Calculated properties

Crystal	Space group	Case	Functional	Mean distance to the nearest neighbour [Å]	Height between the outermost atoms [Å]	Lattice constant a [Å]
Pd2TiTe4Se2	P3m1, trigonal	two-dimensional crystal, 1 layer	PBE+D3(BJ)	2.653	13.70	3.845